Simulation summary

gas-phase ion-pair formation e⁻ + Hf(CH2tBu)Cl3 → Hf(CH2tBu)Cl2⁺ (rearranged) + Cl⁻ + e⁻ / PBE0-D3(BJ)//ωB97X-D3(BJ) (remark: not checked against measurements) / thermochemical threshold energy at 0 K 7.92 eV
gas-phase ion-pair process e⁻ + TaF(OH) → TaF⁺ + OH⁻ + e⁻ / CCSD(T)//ωB97X-D3(BJ) (remark: not checked against measurements; a ground state's spin is unsure) / thermochemical threshold energy at 0 K 11.33 eV